Computed values

formula; system; functional; remark; Δd12/d12 [%]
bare CsCl-type ScAl(110) with an atomically flat surface; 1×1 lateral periodicity; r2SCAN; the bare face reconstructs in a wider cell; 0.4